compound, space group, functional, result, expt.
K₂MnBr₅ (potassium manganese bromide), P4/mmm, r²SCAN+U, density 3.22 g/cm^3; energy relative to competing phases 61 meV/atom; DOS at E_F 0.17 per eV per atom, -
CuBr, P3121, rev-vdW-DF2, density 5.37 g/cm^3, CuBr (F-43m): density = 5 g/cm³